Simulation summary

| crystal | case | theory | remark | Hill bulk modulus, B_H [GPa] | shear modulus (Voigt–Reuss–Hill average) [GPa] |
|---|---|---|---|---|---|
| Ti-substituted Pca2₁ ZrO2, 9.38% of cation sites | fully relaxed Zr29Ti3O64 supercell, one special quasi-random structure | r2SCAN meta-GGA | not checked against measurements | 171 | 93 |
| Ge-substituted Pca2₁ Hf0.5Zr0.5O2, 9.38% of cation sites | fully relaxed Zr15Hf14Ge3O64 supercell, one special quasi-random structure | DFT-LDA | not checked against measurements; uncertain, as one strain is very soft | 215 | 97 |
| monoclinic (P21/c) HfO2 with Si on 12.5% of the cation sites, with the dopants clustered on neighbouring sites | stress-free, Hf28Si4O64 cell | r²SCAN+rVV10 | not checked against measurements; the monoclinic phase is strongly distorted | 188 | 82 |
| Ge-doped polar orthorhombic (Pca2_1) Hf0.5Zr0.5O2 with Ge on 6.25% of the cation sites and uncompensated vacancies on 1.56% of the O sites | fully relaxed Hf15Zr15Ge2O63 supercell, one special quasi-random structure | HSE06 hybrid DFT | not checked against measurements | 191 | 98 |